Computed values

According to HSE06 on r²SCAN geometries, a Ga atom (bonded to 5 O; 3.47 Å from the defect) at an O vacancy (charge +2; the missing O was bonded to 3 In; nearest metals In at 1.9 Å, In at 2.3 Å, In at 2.3 Å, Ga at 3.0 Å and Ga at 3.5 Å) in a-InGaZnO$_{4}$ (cooling rate 3 K/ps) (remark: such values missed their lab check; a learned potential made the glass) has a C_Q(⁷¹Ga) of 12.0 MHz.